Formula & System & Theory & Remark & Result \\
\hline
In$_{0.75}$Al$_{0.25}$Sb–InAs$_{0.4375}$Sb$_{0.5625}$ heterointerface, pseudomorphic on In$_{0.75}$Al$_{0.25}$Sb(001) & - & HSE06+SOC & a layer has next to no gap & conduction-band edge of InAs$_{0.4375}$Sb$_{0.5625}$ above that of In$_{0.75}$Al$_{0.25}$Sb -0.665 eV; valence-band edge of In$_{0.75}$Al$_{0.25}$Sb above that of InAs$_{0.4375}$Sb$_{0.5625}$ 0.018 eV; calculated band gap E$_g$ of In$_{0.75}$Al$_{0.25}$Sb 0.529 eV; calculated band gap E$_g$ of InAs$_{0.4375}$Sb$_{0.5625}$ -0.118 eV \\
4H SiC(11$\bar{2}$0)/In$_2$O$_3$(100) interface & - & r2SCAN+rVV10 & - & minimum atom–atom distance between film and substrate 1.62 Å \\
Pt$_3$Ge(112)/TmOI(001) interface & - & r2SCAN+rVV10 with HSE06 band edges & this method failed a lab check: a barrier's change between two metals on one substrate; 4f levels left out & φ$_{Bn}$ 1.37 eV; φ$_{Bp}$ 2.64 eV \\
LaPt$_5$ on a GaN(000$\bar{1}$) substrate & - & r2SCAN with HSE06 band edges & this method failed its lab check & φ$_{Bn}$ 2.15 eV; φ$_{Bp}$ 1.00 eV \\
F-43m BP(110) on F-43m YNiSb(110) & - & r2SCAN+rVV10 & - & work of separation W$_{sep}$ 2.08 J m⁻²; minimum atom–atom distance between film and substrate 2.16 Å; interface dipole (ID) 1.84 eV \\
W with Cr in solid solution (500 K) & - & r²SCAN & - & segregation free energy at grain boundaries (ΔF$_{seg}$) -0.612 eV; GB segregation energy at the energetically preferred site -0.656 eV; change in crystal volume due to one solute atom -3.811 Å^3 \\
Nb$_3$Si$_2$(110)/Sb$_2$S$_3$(100) interface & - & r2SCAN+rVV10 & - & minimum atom–atom distance between film and substrate 2.10 Å; interface dipole (ID) -0.12 eV \\
TaV$_2$ on a H-terminated diamond(001) substrate & - & r²SCAN & - & interface energy per unit area 3.03 J m⁻² \\
NiSi(111)/Ti$_3$SiC$_2$(10$\bar{1}$2) interface & - & r2SCAN+rVV10 & - & work of separation W$_{sep}$ 3.22 J m⁻²; minimum atom–atom distance between film and substrate 1.84 Å; ΔΦ (NiSi relative to Ti$_3$SiC$_2$) 0.18 eV \\
Mg_Ga at the HfN(111)/GaN(0001) interface & 2.85×10¹⁴ atoms/cm² & r²SCAN & another sort of site lies lower; a lone dopant may differ; an idealized interface; this method failed its lab check on Si and Ge & energy for Ga-site substitution in the GaN interior with respect to the main interfacial site 1.29 eV; energy on the Ga site in the fifth atomic layer of GaN relative to the main interface site 0.91 eV; energy relative to the main interface site (Ga site, third atomic layer of GaN) 0.59 eV; relative energy E$_{rel}$ at the gallium site in the 1st atomic plane of GaN (main interface site taken as zero) 0.00 eV; relative energy (Hf site in the 2nd atomic layer of HfN vs. main interface site) -0.89 eV \\
PtSe$_2$(0001)/SrV$_2$O$_6$(100) interface & - & r2SCAN+rVV10 & this method failed a lab check: work of separation & work of separation W$_{sep}$ 0.18 J m⁻² \\
S_Si at the A-type NiSi$_2$/Si(111) interface & 1.95×10¹⁴ atoms/cm² & HSE & a lone dopant may differ; an idealized interface; the same calculation in r2SCAN failed its lab check & Schottky barrier height for electrons 0.36 eV; Schottky barrier height for holes 0.79 eV \\
Ti$_5$Al$_2$C$_3$(0001)/ScAlN$_2$(010) [wurtzite (10-10)] interface & - & r2SCAN+rVV10 with HSE06 band edges & this method failed a lab check: a barrier's change between two metals on one substrate & φ$_{Bn}$ 1.49 eV; φ$_{Bp}$ 2.72 eV \\
Mg(0001)–lithium niobate-structured LiTaO$_3$(10$\bar{1}$0) interface & - & r2SCAN+rVV10 & this method failed its lab check & work of separation W$_{sep}$ 1.11 J m⁻²; interfacial work of adhesion (bounded above by 2γ of the metal) 1.11 J m⁻²; equilibrium wetting angle θ$_{eq}$ 48 deg \\
interface between amorphous B$_{0.8}$La$_{0.2}$O$_{1.5}$ and 4H-SiC & - & dielectric-dependent PBE0 & a learned potential made the glass & calculated dielectric film band gap (E$_g$) 8.084 eV \\
AgAlSe$_2$(101)/Gd$_3$Ga$_5$O$_{12}$(110) heterojunction & - & r2SCAN+rVV10 with HSE06 band edges & 4f levels left out & valence-band edge of AgAlSe$_2$ above that of Gd$_3$Ga$_5$O$_{12}$ 2.55 eV; conduction-band edge of AgAlSe$_2$ above that of Gd$_3$Ga$_5$O$_{12}$ -0.34 eV \\
HfSiS(001)/NbO(110) interface & - & r2SCAN+rVV10 & - & work of separation W$_{sep}$ 1.11 J m⁻²; minimum atom–atom distance between film and substrate 2.47 Å; ΔΦ (HfSiS relative to NbO) 2.22 eV \\
V$_3$Pd on a GaN(000$\bar{1}$) substrate & - & r2SCAN with HSE06 band edges & this method failed its lab check & φ$_{Bn}$ 1.11 eV; φ$_{Bp}$ 2.04 eV \\
MgCu$_2$ on a Ge(110) substrate & - & r2SCAN with HSE06 band edges & this method failed its lab check & φ$_{Bn}$ 0.51 eV; φ$_{Bp}$ 0.14 eV \\
ReTi on amorphous HfO2 & - & r2SCAN with HSE06 band edges & a learned potential made the glass; doubtful & φ$_{Bp}$ 4.202 eV \\
Ti$_3$Ir on a 3C-SiC(110) substrate & - & r²SCAN & - & interface energy per unit area 0.71 J m⁻² \\
Fddd TiGe2(001) on Fm-3m CaSe(100) & - & r2SCAN+rVV10 & this method failed a lab check: work of separation & work of separation W$_{sep}$ 0.88 J m⁻² \\
cubic CdS(100)/AlInAs$_2$(001) [zincblende (100)] heterojunction, fit 4 & - & r2SCAN+rVV10 & not checked against measurements & valence-band edge of CdS above that of AlInAs$_2$ -0.88 eV; conduction-band edge of CdS above that of AlInAs$_2$ -0.50 eV \\
ScRh$_3$(110)/Sb$_2$S$_3$(100) interface & - & r2SCAN+rVV10 & - & minimum atom–atom distance between film and substrate 2.19 Å; interface dipole (ID) -0.38 eV \\